First-principles data

[ωB97X-D3(BJ)] gaseous YCp2H⁻, doublet, anion of: bis(cyclopentadienyl)hydridoyttrium: minimum Y–C distance between central atom and ligand = 2.620 angstrom, longest centre–ligand distance r_max(Y–C) = 2.674 angstrom, distance between the central Y atom and a coordinating H atom = 2.046 angstrom, ∠(Cp_cent–Y–Cp_cent) = 129 deg, θ(Cp-Y-H) = 106 deg